DFT results

formula, space group, functional, result
Cu₃RuO₄, Cmmm, DFT-r2SCAN, density 5.84 g/cm³; energy above competing phases 133 meV/atom; cohesive energy 4.37 eV/atom; states at Fermi level 0.40 per eV per atom
Mn₂Pd₄As, P4̄m2, DFT-r2SCAN, density 9.09 g/cm³; energy above competing phases 107 meV/atom; cohesive energy 4.05 eV/atom; states at Fermi level 0.47 per eV per atom
Au₂SnO₄, C2, r2SCAN+rVV10, density 10.44 g/cm³; energy above competing phases 53 meV/atom; cohesive energy 4.08 eV/atom
LiSc₂O₃, Cmcm, r2SCANh, density 3.95 g/cm³; energy above competing phases 51 meV/atom
ErFe₃N₄, Pnma, DFT-r2SCAN, density 6.56 g/cm³; energy above competing phases 88 meV/atom
Ti₅Ni₈Al₃, Pm3̄m, DFT-r2SCAN, density 6.41 g/cm³; energy above competing phases 42 meV/atom; cohesive energy 5.00 eV/atom; states at Fermi level 0.82 per eV per atom
PtIn₂Se₅, C2/m, r2SCAN+rVV10, density 6.77 g/cm³; energy above competing phases 39 meV/atom; cohesive energy 3.66 eV/atom; states at Fermi level 0.10 per eV per atom
Ba₂Y₂S₅, P2₁/m, DFT-r2SCAN, density 4.10 g/cm³; energy above competing phases 27 meV/atom; cohesive energy 5.46 eV/atom
YSe₂F, P2₁/c, r2SCAN+rVV10, density 4.75 g/cm³; energy above competing phases 290 meV/atom; cohesive energy 4.81 eV/atom
Ti₇B₃, Pmn2₁, DFT-r2SCAN, density 4.58 g/cm³; energy above competing phases 11 meV/atom; cohesive energy 5.66 eV/atom; states at Fermi level 0.62 per eV per atom
Ba₃Zn₂O₅, Fmm2, DFT-r2SCAN, density 5.84 g/cm³; energy above competing phases 24 meV/atom; cohesive energy 4.68 eV/atom
Zn₃CoTaN₄, Pm, DFT-r2SCAN, density 7.09 g/cm³; energy above competing phases 96 meV/atom; cohesive energy 4.41 eV/atom; states at Fermi level 0.06 per eV per atom
RhVOF₄, P1, r2SCAN+U, density 4.90 g/cm³; energy above competing phases 26 meV/atom
NaRh₂NbO₆, P2₁/m, r2SCAN+rVV10, density 6.54 g/cm³; energy above competing phases 34 meV/atom; cohesive energy 5.49 eV/atom
Ti₂₄W₃₂C₃₉, R3m, DFT-r2SCAN, density 11.61 g/cm³; energy above competing phases 18 meV/atom; cohesive energy 7.55 eV/atom; states at Fermi level 0.31 per eV per atom
CaY₂OTe₃, Imm2, r2SCAN+rVV10, density 4.62 g/cm³; energy above competing phases 181 meV/atom; cohesive energy 5.19 eV/atom
Bi₃RhZrIr₃O₁₄, R3̄m, DFT-r2SCAN, density 10.09 g/cm³; cohesive energy 5.01 eV/atom; states at Fermi level 0.363 per eV per atom
Be3AlN3, P63/mmc, DFT-r2SCAN, density 3.17 g/cm³; energy above competing phases 76 meV/atom; cohesive energy 5.45 eV/atom
Ti₆Ge, P31m, DFT-r2SCAN, density 5.12 g/cm³; energy above competing phases 56 meV/atom; cohesive energy 4.80 eV/atom; states at Fermi level 0.67 per eV per atom
GaMo₂O₆, P4₂/mnm, DFT-r2SCAN, density 6.24 g/cm³; energy above competing phases 39 meV/atom; cohesive energy 5.53 eV/atom; states at Fermi level 0.07 per eV per atom
Rh2Si2Se, P2/m, r2SCAN+rVV10, density 6.81 g/cm³; energy above competing phases 69 meV/atom; cohesive energy 5.48 eV/atom; states at Fermi level 0.28 per eV per atom
Ba₃FeTiN₄, P2/c, DFT-r2SCAN, density 5.54 g/cm³; energy above competing phases 172 meV/atom; cohesive energy 4.74 eV/atom
Ti3RuC, P4/mmm, DFT-r2SCAN, density 6.31 g/cm³; energy above competing phases 57 meV/atom; cohesive energy 6.33 eV/atom; states at Fermi level 0.75 per eV per atom
Zn₂ZrO₄, Cc, DFT-r2SCAN, density 5.73 g/cm³; energy above competing phases 53 meV/atom; cohesive energy 5.34 eV/atom